Compound, Symmetry, System, Method, Remark, Result
tetragonal LuAg2, "I4/mmm, #139", r2SCAN structure, PBEsol, -, "resistivity–mean free path product for transport along a, constant-λ approximation 15.3 ×10⁻¹⁶ Ω m²; (ρ₀λ)_c, constant mean free path 16.9 ×10⁻¹⁶ Ω m²; resistivity-mean free path product ρλ in the constant-λ approximation (from the orientationally averaged conductivity) 15.8 ×10⁻¹⁶ Ω m²"
the reaction Al(acac)(CH3)2* → Al(CH3)2* + acac* on Mo(321), -, acac: acetylacetonate, harmonic transition-state theory on rev-vdW-DF2, "this method missed its lab check on barriers; the barrier may be far too high, as the path may not begin at the reactant's lowest pose", "log₁₀ of the forward rate constant kf (s⁻¹) at 200 °C 4.2; log₁₀ of the forward rate constant kf (s⁻¹) at 300 °C 5.8; log₁₀ of the forward rate constant kf (s⁻¹) at 400 °C 7.0; log10(k_rev/s⁻¹) at 300 °C, per site at unit coverages 4.3; log10 of the reactive uptake coefficient per gas-surface collision at T = 300 °C 0.0"
gaseous InEt, -, name: ethylindium, PBE0-D3(BJ)//ωB97X-D3(BJ), not checked against measurements, vertical IE 7.11 eV; adiabatic ionization energy 6.83 eV; VEA 0.22 eV
fragmentation of a free BaI molecule into atomic barium and the I⁻ anion upon electron capture, -, -, CCSD(T)//ωB97X-D3(BJ), not checked against measurements; the neutral has a lower form, thermodynamic threshold (T = 0 K) 0.15 eV
an O vacancy with added F near the interface of amorphous Al2O3 on amorphous InGaZn4O7, -, 0.2 Å into the amorphous InGaZn4O7 from interface 2, HSE06, one site in one model; a lower structure may be missing; includes a wider rearrangement of the stack; not checked against measurements, "ΔE of the passivation reaction with F2 molecules as reference, EF = midgap of a-InGaZn4O7 (ΔE < 0 exothermic) -4.04 eV; passivation energy relative to HF less 1/2 H2, EF at midgap of amorphous InGaZn4O7 (negative if exothermic) -1.13 eV"
amorphous SiO2 with 4.1×10¹⁴ OH/cm², -, "reaction O-Si(nPr)Cl2* + H2O → O-Si(nPr)Cl(OH)* + HCl (co-reactant's ligand exchange; following O-H* + Si(nPr)Cl3 → O-Si(nPr)Cl2* + HCl; the grafted Si is bonded to one O of the surface), 1.45 nm² cell", transition-state theory on ωB97M-V//r²SCAN+rVV10 with a CCSD(T) cluster correction, r2SCAN+rVV10 missed its lab check on barriers; a lower path may exist; one patch of a glass that a learned potential made, "log₁₀ of the first-order rate constant for reaction from the adsorbed state, in s⁻¹, at 300 °C 3.7; log₁₀ of the first-order rate constant for reaction from the adsorbed state, in s⁻¹, at 400 °C 4.9"
amorphous gallium zinc oxide (Ga:Zn = 1:2 in atomic ratio) with interstitial hydrogen, -, 156-atom sample no. 7, DD-PBE0 + transition-state theory with r²SCAN prefactors, "a learned potential made the glass; the activation energy is too high, to judge by measurements", "log10 of the defect diffusion coefficient in cm²/s at 100 °C, with the Fermi level at the CBM and trapping at charge -1 -22.6; log10 of the defect diffusion coefficient in cm²/s at 200 °C, with the Fermi level at the CBM and trapping at charge -1 -18.1; log10 of the defect diffusion coefficient in cm²/s at 300 °C, with the Fermi level at the CBM and trapping at charge -1 -15.3; log10 of the defect diffusion coefficient in cm²/s at 400 °C, with the Fermi level at the CBM and trapping at charge -1 -13.2"
w-AlN, -, "P_Al, charge -3, spin 1/2, about C1 symmetry, nucleus: N with 4 Al at 1.85 to 1.94 Å, 3.07 Å from the atom with the most spin", r²SCAN on HSE06 geometries, this charge is never the stable one; in a test radical the isotropic part was over 25% off the all-electron value, ¹⁴N isotropic hyperfine coupling constant 17.2 MHz; ¹⁴N anisotropic hyperfine constant b (A∥ = a + 2b) 1.93 MHz